DFT results

Calculations on Ca8CoBi3N3 [P4/mmm] with r²SCAN+rVV10 yield a formation enthalpy of -1.1 eV atom⁻¹.
With r²SCAN+U, we obtain for In3MoO6 [#206] a formation enthalpy of -1.9 eV atom⁻¹.
Calculations on S4TiW [#194] with r2SCAN yield a formation enthalpy of -1.2 eV atom⁻¹.
With r²SCAN+rVV10, we obtain for Bi5Ga3 [#12] a formation enthalpy of 0.0 eV atom⁻¹.
With r²SCAN+rVV10, we obtain for Ge2P4Si [#62] a formation enthalpy of -0.1 eV atom⁻¹.
With r²SCAN+U, we obtain for FeO5ScZn2 [#55] a formation enthalpy of -2.3 eV atom⁻¹.
With r2SCAN, we obtain for C3Ta5 [#12] a formation enthalpy of -0.7 eV atom⁻¹.
With r²SCAN+U, we obtain for FeHgO4V [#216] a formation enthalpy of -1.7 eV atom⁻¹.
With r²SCAN+rVV10, we obtain for GaO6SnTa [#182] a formation enthalpy of -2.3 eV atom⁻¹.
With r2SCAN, we obtain for GeMgP4Sr3 [#7] a formation enthalpy of -1.0 eV atom⁻¹.
Calculations on Al2As2Sn [#160] with r²SCAN+rVV10 yield a formation enthalpy of -0.4 eV atom⁻¹.
Calculations on zeta-C3Ta4 [#166] with r2SCAN yield a formation enthalpy of -0.7 eV atom⁻¹.
Calculations on As2Bi4S3 [#156] with r²SCAN+rVV10 yield a formation enthalpy of -0.2 eV atom⁻¹.
With r2SCAN, we obtain for Al11FeMn3 [#1] a formation enthalpy of -0.2 eV atom⁻¹.
Calculations on La3O6Ti [#2] with r²SCAN+U yield a formation enthalpy of -3.6 eV atom⁻¹.
With r²SCAN+rVV10, we obtain for AuGd2PdSe5 [#2] a formation enthalpy of -1.3 eV atom⁻¹.